Calculated properties

LAK ΔSCF on r2SCAN geometries run on a-InGaZnO4 cooled at a rate of 3 × 10¹² K/s, Ga atom (neighbours O at 1.82, 1.84 and 1.88 Å; H at 1.63 Å; nearest metal In at 2.89 Å; 1.63 Å from the defect) at interstitial H (charge -1; as H on metal; nearest metals Ga at 1.6 Å, In at 2.1 Å, Zn at 2.6 Å, Zn at 3.2 Å and Zn at 3.3 Å) (remark: not checked against measurements; a learned potential made the glass; usually not the lowest form at this charge; includes a lasting rearrangement of the glass; without the cell's charged background, about 0.2 eV higher per unit of positive charge) finished: Ga 2p BE shift vs. mean Ga BE of the defect-free film = -0.09 eV